Calculated properties

1. Zn$_{2}$STe (#156), sheared by +3.38% between the [1$\bar{1}$00] and [11$\bar{2}$0] axes: PET-OMAD-S (machine-learned potential) energy difference ΔE with respect to the unstrained lattice 2.194 meV per atom, shear component of the stress tensor 0.878 GPa